kotoite-type manganese orthoborate / HSE06 (on a learned potential's structures, which DFT didn't relax again where its forces were small, with any size correction from that potential's own relaxations, and in HSE06's lattice) / copper interstitial migration energy along the most favorable pathway (HSE06): 0.84 eV
LiY2SbO6 (P2_1/c), ion: Cu, by: interstitial, directions: 1 / a search for hops corrected in HSE06 (with a learned potential, which alone relaxed some or all structures) / copper interstitial migration energy along the most favorable pathway (HSE06): 1.53 eV
La4Ti3O12 (P-1), ion: Cu, by: interstitial, directions: 1 / a search for hops corrected in HSE06 (with a learned potential, which alone relaxed some or all structures) / copper interstitial migration energy along the most favorable pathway (HSE06): 2.59 eV
La5Al3Ge3O18 (P-1), ion: Cu, by: interstitial, directions: 1 / HSE06 (on a learned potential's structures, which DFT didn't relax again where its forces were small, with any size correction from that potential's own relaxations, and in HSE06's lattice) / copper interstitial migration energy along the most favorable pathway (HSE06): 5.91 eV
GaAlO3 (R3c), ion: Cu, by: interstitial, directions: 1 / HSE06 (on a learned potential's structures, which DFT didn't relax again where its forces were small, with any size correction from that potential's own relaxations, and in HSE06's lattice) / copper interstitial migration energy along the most favorable pathway (HSE06): 2.04 eV
Ca2Mo3O8 (P6_3mc), ion: Cu, by: interstitial, directions: 1 / HSE06 (on a learned potential's structures, which DFT didn't relax again where its forces were small, with any size correction from that potential's own relaxations, and in HSE06's lattice) / copper interstitial migration energy along the most favorable pathway (HSE06): 1.05 eV
InMoO4 (Cmmm) / a search for hops corrected in HSE06 (with a learned potential, which alone relaxed some or all structures) / copper interstitial migration energy along the most favorable pathway (HSE06): 0.33 eV
LiAlSi2O6 (C2/c), ion: Cu, by: interstitial, directions: 1 / a search for hops corrected in HSE06 (with a learned potential, which alone relaxed some or all structures) (remark: here with no correction for the supercell's size) / copper interstitial migration energy along the most favorable pathway (HSE06): 1.15 eV